DFT results

When substitutional Mg at the Si site 0.4 Å below the Sc-terminated ScSi(010) surface (axes c < a < b) is calculated with r2SCAN+rVV10 on rescaled rev-vdW-DF2 geometries (remark: the same calculation in rev-vdW-DF2 missed its lab check on pure metals), the substitutional energy of Mg at the Si site (μ_Mg and μ_Si from the pure solids) is 1.83 eV and the seg. energy (ref. like site at depth 5.4 Å, negative favors this site) is -0.65 eV. We ran RPBE on rescaled rev-vdW-DF2 geometries on a substitutional H impurity at a lattice site 4.4 Å beneath the (110) surface of Mo (H sits at the side of the vacancy, whose formation is included) (remark: the same calculation in rev-vdW-DF2 missed its lab check on pure metals) and found that its substitution energy E_sub, H on Mo site, μ_H = ½ μ(H₂, gas), μ_Mo = μ(bulk Mo) is 2.53 eV.